[r2SCAN] ordered Sr0.5Ba0.5O2 (C2/m): mean distance d_avg of the 8 nearest atoms from the Ba site = 2.745 Å